First-principles data

formula; symmetry; system; functional; computed band gap [eV]
CdSnPAs; I2₁2₁2₁, No. 24; -1% equibiaxial strain in (100); HSE06 hybrid DFT; 0.75